Calculated properties

Formula & Symmetry & Method & Result \\
\hline
Al4 As3 Sb1 & P-43m & the study of doping limits (r2SCAN+rVV10, against HSE06's band edges) & n-type Fermi-level pinning position below the conduction band edge -0.89 eV; EF − EV at the p-type doping limit -0.35 eV \\
Al3 Ga1 Sb4 & P-43m & the study of doping limits (r2SCAN+rVV10, against HSE06's band edges) & n-type Fermi-level pinning position below the conduction band edge -0.40 eV; EF − EV at the p-type doping limit -0.55 eV; min(n-type doping limit below CBM, p-type doping limit above VBM) -0.55 eV \\
Cu1 Ge12 P3 Si16 & P1 & the study of doping limits (r2SCAN, against HSE06's band edges) & n-type Fermi-level pinning position below the conduction band edge 1.09 eV; EF − EV at the p-type doping limit 0.38 eV \\
In1 Sc1 Se2 & R3m & the study of doping limits (r2SCAN+rVV10, against HSE06's band edges) & n-type Fermi-level pinning position below the conduction band edge 0.48 eV; EF − EV at the p-type doping limit -0.63 eV \\
ScSbSe3 & R3m & the study of doping limits (r2SCAN+rVV10, against HSE06's band edges) & n-type Fermi-level pinning position below the conduction band edge 0.88 eV; EF − EV at the p-type doping limit -0.52 eV; min(n-type doping limit below CBM, p-type doping limit above VBM) -0.52 eV \\
Al1 Ga2 N3 & P-4m2 & the study of doping limits (r2SCAN, against HSE06's band edges) & n-type Fermi-level pinning position below the conduction band edge -1.15 eV \\
O5 Sb1 Ta1 & Cc & the study of doping limits (r2SCAN, against HSE06's band edges) & n-type Fermi-level pinning position below the conduction band edge 0.10 eV \\
Ge2 Se1 Te1 & P2/m & the study of doping limits (r2SCAN+rVV10, against HSE06's band edges) & n-type Fermi-level pinning position below the conduction band edge 0.12 eV; EF − EV at the p-type doping limit -1.25 eV \\
As1 La1 P4 & P21/m & the study of doping limits (r2SCAN, against HSE06's band edges) & n-type Fermi-level pinning position below the conduction band edge -1.04 eV; EF − EV at the p-type doping limit -0.40 eV \\
Bi1 O8 V2 Y1 & I-4m2 & the study of doping limits (r2SCAN, against HSE06's band edges) & n-type Fermi-level pinning position below the conduction band edge 0.40 eV \\
Ir1 P1 Sb1 & Pbca & the study of doping limits (r2SCAN+rVV10, against HSE06's band edges) & n-type Fermi-level pinning position below the conduction band edge -0.72 eV; EF − EV at the p-type doping limit -0.77 eV \\
pyrite-type SnO2 & Pa-3 & the study of doping limits (r2SCAN, against HSE06's band edges) & n-type Fermi-level pinning position below the conduction band edge -2.32 eV; EF − EV at the p-type doping limit 1.30 eV \\
Al7 B1 N8 & Cm & the study of doping limits (r2SCAN, against HSE06's band edges) & n-type Fermi-level pinning position below the conduction band edge 0.97 eV \\
BiSc3S6 & P21/m & the study of doping limits (r2SCAN, against HSE06's band edges) & n-type Fermi-level pinning position below the conduction band edge 0.85 eV; EF − EV at the p-type doping limit 0.40 eV; larger of the n-type and p-type doping limits 0.85 eV \\
Ge1 Li2 S1 Se2 & Cmc21 & the study of doping limits (r2SCAN+rVV10, against HSE06's band edges) & n-type Fermi-level pinning position below the conduction band edge 0.67 eV \\
cesium tetrathioantimonate (Cs3SbS4) & Pnma & the study of doping limits (r2SCAN+rVV10, against HSE06's band edges) & n-type Fermi-level pinning position below the conduction band edge 0.17 eV \\
Ag1 As1 Cu2 S4 & I-4 & the study of doping limits (r2SCAN, against HSE06's band edges) & n-type Fermi-level pinning position below the conduction band edge 0.31 eV \\
Na4 O5 Te1 & P-1 & the study of doping limits (r2SCAN+rVV10, against HSE06's band edges) & n-type Fermi-level pinning position below the conduction band edge -0.47 eV \\
GST124 (GeSb2Te4) & R3m & the study of doping limits (r2SCAN+rVV10, against HSE06's band edges) & n-type Fermi-level pinning position below the conduction band edge 0.62 eV; EF − EV at the p-type doping limit -0.13 eV; min(n-type doping limit below CBM, p-type doping limit above VBM) -0.13 eV \\
AlNbCl8 & C2/m & the study of doping limits (r2SCAN+rVV10, against HSE06's band edges) & n-type Fermi-level pinning position below the conduction band edge -0.73 eV \\
Cu2 K1 Nb1 Se4 & Ama2 & the study of doping limits (r2SCAN+rVV10, against HSE06's band edges) & n-type Fermi-level pinning position below the conduction band edge 0.48 eV; EF − EV at the p-type doping limit -0.20 eV; min(n-type doping limit below CBM, p-type doping limit above VBM) -0.20 eV \\
Cu1 P15 & P-1 & the study of doping limits (r2SCAN+rVV10, against HSE06's band edges) & n-type Fermi-level pinning position below the conduction band edge 0.53 eV \\
Cu2Ga2TeSe3 & C2 & the study of doping limits (r2SCAN, against HSE06's band edges) & n-type Fermi-level pinning position below the conduction band edge 0.46 eV; EF − EV at the p-type doping limit -0.19 eV \\
Cd2 Se3 Zn1 & Imm2 & the study of doping limits (r2SCAN+rVV10, against HSE06's band edges) & n-type Fermi-level pinning position below the conduction band edge -0.62 eV; EF − EV at the p-type doping limit -0.30 eV; min(n-type doping limit below CBM, p-type doping limit above VBM) -0.62 eV \\